Calculated properties

- isolated neutral S–Ni diatomic system, lowest electronic state found, positive if the Ni end is positive: scalar-relativistic r2SCAN net electric dipole at a pair distance of 0.2 Å -1.16 D, net electric dipole at a pair distance of 0.25 Å -5.33 D, net electric dipole at a pair distance of 0.3 Å -3.56 D, net electric dipole at a pair distance of 0.35 Å -0.52 D, net electric dipole at a pair distance of 0.4 Å -0.61 D, net electric dipole at a pair distance of 0.45 Å -0.28 D
- an isolated pair of neutral Fe and Tl atoms, lowest electronic state found, positive if the Tl end is positive: scalar-relativistic r2SCAN net electric dipole at a pair distance of 0.35 Å -1.09 D, net electric dipole at a pair distance of 0.4 Å -0.02 D, net electric dipole at a pair distance of 0.45 Å 1.09 D, net electric dipole at a pair distance of 0.5 Å 0.19 D, net electric dipole at a pair distance of 0.6 Å 1.28 D, net electric dipole at a pair distance of 0.7 Å 2.17 D
- gaseous InMe2(NMe2): PBE0-D3(BJ) dipole moment of the molecule, μ 0.87 D, E(HOMO) -5.61 eV, theoretical ε_LUMO − ε_HOMO 5.03 eV, zero-point vibrational correction 398.9 kJ mol⁻¹, entropy at 298 K and standard pressure 428 J/(mol K), harmonic vibrational frequency of the most intense IR band 2950 cm^-1
- gaseous [InEt3]2: PBE0-D3(BJ) dipole moment of the molecule, μ 0.11 D, E(HOMO) -6.33 eV, theoretical ε_LUMO − ε_HOMO 5.92 eV, zero-point vibrational correction 1017.8 kJ mol⁻¹, entropy at 298 K and standard pressure 707 J/(mol K), harmonic vibrational frequency of the most intense IR band 3026 cm^-1